First-principles data

Task: estimate the DFT-HSE06 result for N substituting for C (site 1 of 2) in Hf4AlC3 in P63/mmc (16.7% N).
Answer: density of states N(E) averaged over approximately E<sub>F</sub> ± 0.4 eV 0.225 states/eV per atom

Q: What does HISS give for Al<sub>3</sub>CoTi<sub>4</sub> in #8?
A: The calculated electronic band gap is 0.00 eV.

Q: What does DFT-r2SCAN give for a neutral V-on-Ti antisite (site 3 of 3) in HfTi3VN5 in Cm (30-atom cell)?
A: The mean outward NN displacement Δr around the defect is 0.005 angstrom and the displacement d<sub>max</sub> of the most displaced host atom is 0.136 angstrom.

Task: estimate the DFT-r2SCAN result for CdSe<sub>2</sub>Zn in #31.
Answer: V/N 26.2 Å³/atom

Task: estimate the DFT-r2SCAN result for the CaCo<sub>4</sub>In<sub>6</sub>(0 0 1) surface in #121 (9.5 Å thick).
Answer: vacuum work function 4.49 eV

Q: What does DFT-r2SCAN give for AlCu<sub>6</sub>Y<sub>2</sub> in #164?
A: The formation enthalpy is -0.25 eV per atom.

Task: estimate the r2SCAN+D3(BJ) result for substitutional Cu on the Au site (CuAu) in AuBe<sub>12</sub> in #139 (substituted fraction x = 1/4).
Answer: energy of substitution 0.29 eV

Q: What does DFT-r2SCAN give for FeGeOSe in Pca21 (remark: not the ground state; doubtful: it includes the strain energy of another functional's geometry)?
A: The formation enthalpy is -0.66 eV per atom.